With PET-OMat-S (machine-learned potential), we obtain for the ordered Ga0.8Al0.2As(11-20) surface (R3m) (6.1-Å-thick slab) a surface energy per unit area of 0.62 J m-2.
Calculations on the Y2Re2AlSb(010) surface (Amm2) (4.2-Å-thick slab) with PBEsol yield a surface energy per unit area of 1.67 J m-2.
Calculations on the PdTe2(001) surface (Pa-3) (6.6-Å-thick slab) with PET-OMat-S (machine-learned potential) yield a surface energy per unit area of 0.20 J m-2.
With LDA, we obtain for the ordered Mg0.2Zn0.8S(11-20) surface (R3m) (5.7-Å-thick slab) a surface energy per unit area of 0.68 J m-2.
With PBE, we obtain for the (110) surface of WMoSi4 (P4/mmm) (6.8 Å film) a surface energy per unit area of 2.20 J m-2.
Calculations on the AuCuAl2(100) surface (P21/m) (18.6-Å-thick slab) with RPBE (remark: doubtful: it includes the strain energy of another functional's geometry) yield a surface energy per unit area of 1.12 J m-2.
Calculations on the BaHfO2(11-20) surface (R3m) (7.4-Å-thick slab) with PBE yield a surface energy per unit area of 0.02 J m-2.
With PET-MAD-S 1.6 (machine-learned potential), we obtain for the TiRuNiGa(110) surface (P4mm) (8.7-Å-thick slab) a surface energy per unit area of 1.81 J m-2.
Calculations on the MoSi2-type Au2Al(001) surface (4.4-Å-thick slab) with PET-OMAD-S (machine-learned potential) yield a surface energy per unit area of 1.28 J m-2.
Calculations on the SiGeN2O(100) surface (P21) (4.8-Å-thick slab) with SevenNet-l3i5 (machine-learned potential) yield a surface energy per unit area of 1.65 J m-2.
With WC, we obtain for the layered perovskite Sr2TiO4(001) surface (18.8-Å-thick slab) (remark: doubtful: it includes the strain energy of another functional's geometry) a surface energy per unit area of 0.81 J m-2.
With PBE, we obtain for the Al(111) surface (7.0-Å-thick slab) a surface energy per unit area of 0.80 J m-2. Experimentally, Al (Fm-3m) has a mean surface energy of 0.98 J/m² (solid-vapor surface).
With PET-OMat-S (machine-learned potential), we obtain for the PdNiSi(10-10) surface (P-62m) (15.9-Å-thick slab) a surface energy per unit area of 1.67 J m-2.
Calculations on the rock salt TaC(001) surface (Fm-3m) (4.5-Å-thick slab) with PBE yield a surface energy per unit area of 1.73 J m-2. As measured, TaC (phase not stated) has a mean surface energy of 1.29 J/m² (1373 K).
With PBE, we obtain for the (11-20) surface of CuGaTe2 (R-3m) (4.0 Å film) a surface energy per unit area of 0.06 J m-2.
With PET-OMAD-S (machine-learned potential), we obtain for the Si2C(001) surface (Fd-3m) (6.1-Å-thick slab) a surface energy per unit area of 0.88 J m-2.
With LDA, we obtain for the BaSrPI(11-20) surface (R3m) (9.2-Å-thick slab) (remark: doubtful: it includes the strain energy of another functional's geometry) a surface energy per unit area of 0.66 J m-2.
Calculations on the Ti2Mo2CN(100) surface (I-4m2) (8.4-Å-thick slab) with vdW-DF-C09 (remark: doubtful: it includes the strain energy of another functional's geometry) yield a surface energy per unit area of 2.49 J m-2.
Calculations on the In3NPAs(11-20) surface (P3m1) (8.1-Å-thick slab) with PBE yield a surface energy per unit area of 0.33 J m-2.
With PBEsol, we obtain for the ilmenite-type MgGeO3(11-20) surface (7.4-Å-thick slab) a surface energy per unit area of 1.48 J m-2.
Calculations on the (001) surface of MoCr2Ge6 (C222) (6.7 Å film) with PBEsol (remark: doubtful: it includes the strain energy of another functional's geometry) yield a surface energy per unit area of 1.54 J m-2.
Calculations on the ZrSnS4(110) surface (Imma) (7.7-Å-thick slab) with PBEsol yield a surface energy per unit area of 0.42 J m-2.
Calculations on the (110) surface of PtNiGeSi (Pmm2) (7.1 Å film) with PBEsol yield a surface energy per unit area of 0.81 J m-2.
Calculations on the InGaAsSb(100) surface (Pmm2) (19.7-Å-thick slab) with PBE yield a surface energy per unit area of 0.37 J m-2.
Calculations on the cotunnite-type CaF2(010) surface (7.3-Å-thick slab) with PBE yield a surface energy per unit area of 0.46 J m-2. Experimentally, CaF2 (fluorite, Fm-3m) has a surface energy of 0.45 J/m² (controlled cleavage).
With MACE-MPA-0 (machine-learned potential), we obtain for the (100) surface of Li2MgZrO4 (I-4m2) (10.5 Å film) a surface energy per unit area of 0.77 J m-2.
Calculations on the KCl(001) surface (15.6-Å-thick slab) with WC (remark: doubtful: it includes the strain energy of another functional's geometry) yield a surface energy per unit area of 0.11 J m-2. In the lab, it shows a surface energy of 0.11 J/m² (single crystal, (001) face, 298 K, in air, cleavage).
With PBEsol, we obtain for the ordered GaP0.4As0.6(11-20) surface (R3m) (7.9-Å-thick slab) a surface energy per unit area of 0.73 J m-2.
With PBE, we obtain for the scheelite-type SrMoO4(001) surface (6.1-Å-thick slab) a surface energy per unit area of 0.36 J m-2.
With r2SCAN, we obtain for the Fe3CoPdNi(010) surface (Cm) (3.6-Å-thick slab) (remark: doubtful: it includes the strain energy of another functional's geometry) a surface energy per unit area of 2.24 J m-2.
Calculations on the (11-20) surface of Zn2STe (P3m1) (4.0 Å film) with PBEsol+D3(BJ) (remark: doubtful: it includes the strain energy of another functional's geometry) yield a surface energy per unit area of 0.46 J m-2.
With PET-OMat-S (machine-learned potential), we obtain for the (100) surface of TiGaSb (Fdd2) (5.3 Å film) a surface energy per unit area of 0.61 J m-2.